Computed values

ordered HgS0.625Te0.375 in P3m1 was studied in PET-MAD-S 1.6 (machine-learned potential), where its second-order elastic constant C44 equals 10.77 GPa, its isotropic Poisson ratio (VRH) equals 0.365, its polycrystalline longitudinal sound velocity equals 2.923 km s⁻¹, its S-wave velocity of the polycrystalline material equals 1.347 km s⁻¹ and its θ_D from elastic constants equals 146.3 K.
ordered NaAgSe0.5Te0.5 in P-6m2 was studied in PBEsol, where its second-order elastic constant C44 equals 10.22 GPa, its isotropic Poisson ratio (VRH) equals 0.328, its polycrystalline longitudinal sound velocity equals 3.026 km s⁻¹, its S-wave velocity of the polycrystalline material equals 1.531 km s⁻¹ and its θ_D from elastic constants equals 177.9 K.
Within PET-OMAD-S (machine-learned potential), Nb3Ta4 in R-3m is found to have a second-order elastic constant C44 of 20.66 GPa, an isotropic Poisson ratio (VRH) of 0.440, a polycrystalline longitudinal sound velocity of 3.736 km s⁻¹, a S-wave velocity of the polycrystalline material of 1.222 km s⁻¹ and a θ_D from elastic constants of 159.1 K.
Within PBEsol, ordered Cd0.125Hg0.375Zn0.5Se in P3m1 is found to have a second-order elastic constant C44 of 17.07 GPa, an isotropic Poisson ratio (VRH) of 0.347, a polycrystalline longitudinal sound velocity of 3.531 km s⁻¹, a S-wave velocity of the polycrystalline material of 1.710 km s⁻¹ and a θ_D from elastic constants of 194.6 K.
VZrTa4N6 in P-6 was studied in MACE-MPA-0 (machine-learned potential), where its second-order elastic constant C44 equals 86.28 GPa, its isotropic Poisson ratio (VRH) equals 0.349, its polycrystalline longitudinal sound velocity equals 5.379 km s⁻¹, its S-wave velocity of the polycrystalline material equals 2.588 km s⁻¹ and its θ_D from elastic constants equals 387.6 K.
MgPb3Sn2Te6 in P3m1 was studied in PET-OMAD-S (machine-learned potential), where its second-order elastic constant C44 equals 36.45 GPa, its isotropic Poisson ratio (VRH) equals 0.288, its polycrystalline longitudinal sound velocity equals 3.096 km s⁻¹, its S-wave velocity of the polycrystalline material equals 1.688 km s⁻¹ and its θ_D from elastic constants equals 177.8 K.
Within Stillinger-Weber (force field), ordered Hg0.8Zn0.2S in R3m is found to have a second-order elastic constant C44 of 23.06 GPa, an isotropic Poisson ratio (VRH) of 0.347, a polycrystalline longitudinal sound velocity of 3.957 km s⁻¹, a S-wave velocity of the polycrystalline material of 1.917 km s⁻¹ and a θ_D from elastic constants of 222.5 K.
Within SevenNet-0+D3(BJ) (machine-learned potential), AuRb2Br in R-3m (remark: doubtful: it relaxed to a cell whose proportions differ from the given one's by over 8%) is found to have a second-order elastic constant C44 of 12.55 GPa, an isotropic Poisson ratio (VRH) of 0.281, a polycrystalline longitudinal sound velocity of 2.316 km s⁻¹, a S-wave velocity of the polycrystalline material of 1.278 km s⁻¹ and a θ_D from elastic constants of 122.7 K.
ZnCoBa2N in P4/mmm was studied in SevenNet-l3i5 (machine-learned potential), where its second-order elastic constant C44 equals 15.40 GPa, its isotropic Poisson ratio (VRH) equals 0.260, its polycrystalline longitudinal sound velocity equals 3.705 km s⁻¹, its S-wave velocity of the polycrystalline material equals 2.111 km s⁻¹ and its θ_D from elastic constants equals 239.1 K.
Within PET-OMAD-S (machine-learned potential), ordered Sc0.125Ga0.75Al0.125N in P-42m is found to have a second-order elastic constant C44 of 110.9 GPa, an isotropic Poisson ratio (VRH) of 0.294, a polycrystalline longitudinal sound velocity of 7.293 km s⁻¹, a S-wave velocity of the polycrystalline material of 3.940 km s⁻¹ and a θ_D from elastic constants of 578.3 K.
Al4Cu2PtIr in P3m1 was studied in PET-OMat-S (machine-learned potential), where its second-order elastic constant C44 equals 50.40 GPa, its isotropic Poisson ratio (VRH) equals 0.350, its polycrystalline longitudinal sound velocity equals 4.918 km s⁻¹, its S-wave velocity of the polycrystalline material equals 2.365 km s⁻¹ and its θ_D from elastic constants equals 321.9 K.
Bi2STeCl2 in P3m1 was studied in PET-MAD-S 1.6+D3(BJ) (machine-learned potential), where its second-order elastic constant C44 equals 10.28 GPa and its isotropic Poisson ratio (VRH) equals 0.275.